Simulation summary

crystal & space group & case & functional & remark & net p-electron spin within the atom's projector augmented-wave sphere [electrons] \\
\hline
HfO2 & Pca21, no. 29 & (F_O + La_Hf) complex, charge +1, spin 1/2, on the O site with 3 Hf at a mean 2.10 Å, about C1 symmetry, nucleus: O with 1 O at 2.07 Å and 4 Hf at 2.19 to 2.33 Å, 2.07 Å from the atom with the most spin & hybrid DFT (HSE06) & a lower, rearranged state exists; the electron may be partly the host's own & 0.347 \\
monoclinic ZrO2 & P21/c & Ge on Zr's site next to Hf on Zr's site, charge -1, spin 1/2, about C1 symmetry, nucleus: O with 3 Zr at 2.10 to 2.21 Å, 2.46 Å from the atom with the most spin & hybrid DFT (HSE06) & this charge is never the stable one & 0.038 \\
α-Al2O3 & R-3c, no. 167 & (C_Al + Mg_Al) complex, charge +3, spin 3/2, about C1 symmetry, nucleus: O with 4 Al at 1.88 to 2.07 Å, 4.59 Å from the atom with the most spin & hybrid DFT (HSE06) & the ground state is unsure & 0.213 \\